Calculated properties

DFT (PBEsol) run on delta-WN (P-6m2), (11-20) surface, 14.2 Å film finished: density of states within about 0.2 eV of the Fermi level = 0.494 states/eV per atom
DFT (r2SCAN) run on CrB, (001) film, about 9 Å thick, with Nb for the outermost Cr finished: density of states within about 0.2 eV of the Fermi level = 0.628 states/eV per atom
DFT (PBEsol) run on Ti (P6/mmm), (11-20) surface, 4.5 Å film finished: density of states within about 0.2 eV of the Fermi level = 2.220 states/eV per atom
DFT (PBEsol) run on (010) ZrTi2N3 surface (Immm), 8.8 Å film finished: density of states within about 0.2 eV of the Fermi level = 0.467 states/eV per atom
DFT (r2SCAN) run on CoNiCu (Imm2) finished: density of states within about 0.2 eV of the Fermi level = 0.945 states/eV per atom, mean Fermi velocity = 2.947 10⁵ m/s, spin polarisation near the Fermi level = -70.16 %, largest spin moment on one atom = 1.922 μB
DFT (r2SCAN) run on (100) C11b Zr2Pd surface, 5.0 Å film (remark: doubtful: the cell's symmetry or starting geometry may have kept it from a lower structure) finished: density of states within about 0.2 eV of the Fermi level = 1.168 states/eV per atom
DFT-LDA run on ZrOs (Pm-3m), (110) surface, 13.9 Å film finished: density of states within about 0.2 eV of the Fermi level = 0.619 states/eV per atom
DFT (PBE) run on osbornite (TiN), (110) face, 7.5 Å film finished: density of states within about 0.2 eV of the Fermi level = 0.513 states/eV per atom